First-principles data

initially clean W(110) after adsorption of 4.7 I atoms per nm², reaction 1/2 I2(g) → I(surface), surface area of 0.85 nm² per cell by RPBE//r2SCAN+rVV10 (remark: r2SCAN+rVV10 missed its lab check) => mean reaction energy (from zero up to this coverage) -1.90 eV, mean reaction energy (from 3.5 per nm² up to this coverage) -1.82 eV
initially bare Nb(110), after adsorbing 13.0 F per nm², reaction 1/2 F2(g) → F(surface), 0.92 nm² cell by r2SCAN+rVV10 (remark: this method missed its lab check) => mean reaction energy (from zero up to this coverage) -5.14 eV, mean reaction energy (from 9.8 per nm² up to this coverage) -5.14 eV